DFT results

Q: What does r²SCAN+rVV10 give for a B atom (in BCl; bonded to Cl, and to 2 O of the surface) of the adsorbed product of the step O-H* + O-BCl2* → (O)2BCl* + HCl (earlier: BCl3 binds at O-H and loses Cl as HCl) on α-cristobalite SiO2(101) with 4.9 single silanols per nm² (coverage 0.61 per nm²) (remark: the product may have lower forms)?
A: The d_B-Cl is 1.79 Å, the B–O(surf) bond length is 1.36 Å and the perpendicular height above the outermost heavy atom of the adsorbate-free substrate is 0.3 Å.